{"formula": "gas-phase dissociative ionization e⁻ + AlH2Ph → AlH2⁺ + Ph + 2 e⁻", "xc": "CCSD(T)//ωB97X-D3(BJ)", "remark": "not checked against measurements", "thermochemical threshold at 0 K [eV]": 11.11}
{"formula": "dissociative electron capture by Cr(PF₃)₃ in the gas phase giving Cr(PF₃)₂ + PF₃⁻", "xc": "B2GP-PLYP-D3(BJ)//ωB97X-D3(BJ)", "remark": "not checked against measurements; a ground state's spin is unsure; spin-contaminated", "thermochemical threshold at 0 K [eV]": 1.56}
{"formula": "gas-phase electron–TaF₃Cl₂ collision process yielding the TaF₂Cl₂⁺ fragment ion, a neutral F atom and 2 free electrons", "xc": "r2SCAN-D4//ωB97X-D3(BJ)", "remark": "not checked against measurements", "thermochemical threshold at 0 K [eV]": 13.11}
{"formula": "gas-phase electron–AlH₂(OH) collision process yielding the AlH(OH)⁺ fragment ion, a neutral H atom and 2 free electrons", "xc": "ωB97M-V//ωB97X-D3(BJ)", "remark": "not checked against measurements", "thermochemical threshold at 0 K [eV]": 10.58}
{"formula": "gas-phase ion-pair formation e⁻ + SnF4(SMe2) → SnF3(SMe2)⁺ + F⁻ + e⁻", "xc": "ωB97M-V//ωB97X-D3(BJ)", "remark": "not checked against measurements", "thermochemical threshold at 0 K [eV]": 8.75}
{"formula": "process WF₂(g) + e⁻ → WF(g) + F⁺(g) + 2e⁻", "xc": "PBE0-D3(BJ)//ωB97X-D3(BJ)", "remark": "not checked against measurements; a ground state's spin is unsure", "thermochemical threshold at 0 K [eV]": 23.45}
{"formula": "gas-phase DEA reaction PO₂Cl + e⁻ → PO₂ + Cl⁻", "xc": "ωB97M-V//ωB97X-D3(BJ)", "remark": "not checked against measurements", "thermochemical threshold at 0 K [eV]": -0.09}
{"formula": "the gas-phase dissociative electron attachment e⁻ + ZnMe(O2CH) → ZnMe + O2CH⁻", "xc": "B2GP-PLYP-D3(BJ)//ωB97X-D3(BJ)", "remark": "not checked against measurements", "thermochemical threshold at 0 K [eV]": 1.14}